PET-OMAD-S (machine-learned potential) gives Cu2BeBr4 in I-42m (remark: without LO-TO splitting) a highest zone-center phonon of 477 cm-1.

PET-OMAD-S+D3(BJ) (machine-learned potential) predicts that Ga4TeSeS2 in Cm (+2% biaxial strain in the (100) plane, other dimensions held) (remark: without LO-TO splitting) has a highest zone-center phonon of 327 cm-1.

PBEsol predicts that CaZnSSe in P-4m2 (remark: without LO-TO splitting) has a highest zone-center phonon of 331 cm-1.

PET-OMAD-S (machine-learned potential) predicts that Ti3HfC2N2 in I4/mmm (remark: without LO-TO splitting) has a highest zone-center phonon of 723 cm-1.

HSE06 gives ScAgZn2 in Fm-3m (remark: without LO-TO splitting) a highest zone-center phonon of 244 cm-1.

PBEsol gives GaLaSiN in P4/nmm (remark: without LO-TO splitting) a highest zone-center phonon of 814 cm-1.

rVV10 predicts that W3Te5S in Cm (remark: without LO-TO splitting) has a highest zone-center phonon of 340 cm-1.

PET-OMat-S (machine-learned potential) predicts that W3NbTa2C3 in P3m1 (remark: without LO-TO splitting) has a highest zone-center phonon of 653 cm-1.